Computed values

Q: What does GGA-PBEsol give for Ge2Bi2Te5 (#1) (remark: doubtful: the gap is so narrow that the bands may be crossed or inverted)?
A: The computed band-gap energy is 0.11 eV.

Task: estimate the MGGAC result for PtSc2SnO6 (#146).
Answer: computed band-gap energy 0.00 eV

Task: estimate the GGA-PBEsol result for V2CSb (#194) (+4.5% biaxial strain in the (0001) plane, other dimensions held).
Answer: computed band-gap energy 0.00 eV

Task: estimate the PBEsol0 result for Mg4La4N4SO3 (#8) (+4.5% biaxial strain in the (001) plane).
Answer: computed band-gap energy 2.24 eV